Computed values

[r2SCAN meta-GGA] YPt2Sn (P63/mmc): density = 12.31 g cm⁻³, energy relative to the most stable decomposition products = -32 meV/atom, atomisation energy per atom = 5.77 eV atom⁻¹, DOS at E_F = 0.44 per eV per atom
[r2SCAN meta-GGA] Zr3Ga2N2 (zirconium gallium nitride) (P-6m2): density = 6.65 g cm⁻³, atomisation energy per atom = 5.82 eV atom⁻¹, DOS at E_F = 0.543 per eV per atom